formula & space group & system & theory & remark & result \\
\hline
AlN (aluminium nitride) & P63mc, #186 & IDB* configuration of the (10-10) inversion domain boundary, 2% biaxial compressive strain in the plane & HSE06 on r2SCAN geometries & not checked against measurements & fault energy per unit area 307 mJ/m² \\
W at the Σ3 (112)[1-10] symmetric tilt grain boundary in bcc Mo & - & one solute atom per 0.73 nm² & r²SCAN & only its sign was checked against measurements & free-surface minus interface segregation energy per solute atom (Rice-Wang, negative = embrittling), with the solute at its as-cleaved surface site 0.34 eV; Δ(2γ_int), solute left at its as-cleaved site 0.07 J/m2 \\
a-InZnO (In:Zn = 1:1) & - & O atom (bonded to 2 In and 2 Zn; 3.30 Å from the defect) (the higher in coupling of 2 such) at interstitial H (charge -1; as a hydroxyl; nearest metals In at 2.3 Å, In at 2.7 Å, Zn at 2.8 Å, In at 2.8 Å and Zn at 3.0 Å) & r²SCAN & such values missed their lab check; a learned potential made the glass; it may ionize in a larger cell; metals trap two of the electrons, and in HSE06 such forms are almost never as stable as charge +1; includes a lasting rearrangement of the glass & C_Q(¹⁷O) 2.38 MHz; asymmetry parameter η of the electric field gradient tensor 0.54 \\
β-phase Si3N4 (0001) surface with areal densities of 6.0 NH2/nm² and 6.0 NH/nm² & - & band of the N-H stretch of hydrogen-bonded NH2 bonded to two Si (the higher in wavenumber of 2 such; one mode per cell) at the reacting site before the step N-MoCl4* + NH3 → N-MoCl3(NH2)* + HCl (earlier: MoCl5 binds at N-H and loses Cl as HCl; one surface proton had also moved), in-plane cell area of 1.5 nm² & GGA-PBEsol & such values missed their lab check in r2SCAN+rVV10 & harmonic vibrational frequency 2989 1/cm \\
rutile phase of TiO2 & - & (001) film strained 25% of the way to the lattice of MoO2, space group I212121, the ideal rutile cell's axes a ≤ b & PBEsol on r2SCAN+rVV10 geometries & not checked against measurements; its symmetry isn't settled & average BEC of Ti along a 5.95 e; average Z*bb(Ti) 5.95 e; mean Z*cc(Ti) 7.62 e; average BEC of O along a -2.98 e; average Z*bb(O) -2.98 e; mean Z*cc(O) -3.81 e \\
Pt_3 on single-layer WSe2 & - & most stable structure located, not reacted with the substrate & GGA-PBEsol & the same calculation in r2SCAN+rVV10 missed its lab check & energy gain per atom on clustering of isolated adatoms (positive if clustering is favourable) 0.59 eV; detachment energy of one atom to an isolated adatom 1.51 eV; energy per metal atom referenced to the bulk phase of the metal 2.65 eV \\
product complex for the gas-phase protonolysis reaction Ir(CH2CHCH2)(CO)3 + HCl → IrCl(CO)3 + CH3CHCH2 & - & S = 0 & PBE0-D3(BJ)//ωB97X-D3(BJ) & not checked against measurements & relative enthalpy ΔH at 298 K (isolated reactants taken as zero) -93.3 kJ/mol \\
N on O's site in amorphous Ga-Zn oxide (Ga:Zn = 1:1) & - & at an O site originally bonded to Ga at 1.91 Å, Zn at 1.98 Å, Zn at 2.00 Å, Zn at 2.02 Å & r²SCAN & a learned potential made the glass; not checked against measurements, and a related check on crystals missed; one site in one model & transition level (+/−) above Ev 0.64 eV \\
reaction Ru(C2H5)Cp(CO)2* → Ru(C2H5)Cp(CO)* + CO* on Ru(0001) precovered with 3.8 NH per nm² & - & in-plane cell area 1.59 nm² & harmonic transition-state theory on r2SCAN+rVV10//rev-vdW-DF2 & the same calculation in rev-vdW-DF2 missed its lab check on clean surfaces' barriers; may be too fast, as any rise to the separated fragments isn't counted & decadic logarithm of the forward rate coefficient in s⁻¹ at 200 °C 9.5; decadic logarithm of the forward rate coefficient in s⁻¹ at 300 °C 10.2; decadic logarithm of the forward rate coefficient in s⁻¹ at 400 °C 10.6; log10 of the reactive sticking probability at 300 °C, assuming no blocking by the layer 0.0 \\
unsupported 5-cation-layer HfO2 (-111) slab cleaved from the monoclinic P21/c phase & - & 2x1 slab supercell without adsorbates & r2SCAN+rVV10 & not checked against measurements & mean bond distance from surface O to its 2 nearest-neighbor cations 1.97 Å; mean Bader charge of 2-coordinate oxygen at the surface -1.21 e; mean bond distance from surface O to its 3 nearest-neighbor cations 2.13 Å; mean Bader charge of 3-coordinate oxygen at the surface -1.33 e; mean bond distance from surface O to its 4 nearest-neighbor cations 2.18 Å; mean Bader charge of 4-coordinate oxygen at the surface -1.35 e \\
low-density amorphous InGaZnO4 (4.75 g/cm³) & - & Ga atom (bonded to 4 O; 3.55 Å from the defect) at an O vacancy holding one H (charge -1; as H on metal; the missing O was bonded to 2 In and 1 Ga; nearest metals Ga at 1.7 Å, In at 2.6 Å, Ga at 3.2 Å, Zn at 3.3 Å and In at 3.5 Å) & r²SCAN & such values missed their lab check; a learned potential made the glass; it may ionize in a larger cell; metals trap two of the electrons, and in HSE06 such forms are almost never as stable as charge +1 & ⁷¹Ga NMR quadrupolar coupling parameter C_Q -17.2 MHz; asymmetry parameter η of the electric field gradient tensor 0.09 \\
gas-phase proton-transfer reaction SiH2Cl2 + CH3OH → SiHCl2OCH3 + H2 & - & - & PW6B95-D3(BJ)//ωB97X-D3(BJ) & the same calculation in ωB97M-V missed its lab check on activation energies & activation enthalpy ΔH‡ at 298 K for the singlet pathway from isolated reactants 108.3 kJ/mol \\